Calculated properties

crystal, space group, case, theory, remark, ΔH_f [eV atom⁻¹]
Sc3BiSe2, "Immm, No. 71", -, PBEsol, -, -1.32
V2Ru4ZnSi, "P4/nmm, No. 129", 2 + 2 superlattice, TM, doubtful: it includes the strain energy of another functional's geometry, -0.53
Cs2LuScTe4, "R-3m, No. 166", 1 + 1 superlattice, HSE06, -, -1.49
ordered Cu3Si0.5Ge0.5, "Pmm2, No. 25", 1 + 1 superlattice, PET-MAD-S 1.6 (machine-learned potential), -, -0.03
BaSrNi2Zn2Si4, "C222, No. 21", -, HSE06, -, -0.33
AgAuGa2S4, "I-4, No. 82", 1 + 1 superlattice, PET-MAD-S 1.6 (machine-learned potential), -, -0.56
MAX-phase V2GaC, -, -, SCAN+rVV10, doubtful: it includes the strain energy of another functional's geometry, -0.61
Li2GeSe3, "Cc, No. 9", -, PBEsol, -, -0.76
LaYCd6, "P4/mmm, No. 123", 1 + 1 superlattice, PET-OMAD-S (machine-learned potential), -, -0.28
Ga2AlInO4, "R-3m, No. 166", 1 + 1 superlattice, PBEsol, -, -1.64
Ba2MoWO8, I-4, 1 + 1 superlattice, PBEsol, -, -2.64
MgAl2Se4, "I-4, No. 82", -, PET-OMAD-S (machine-learned potential), -, -0.95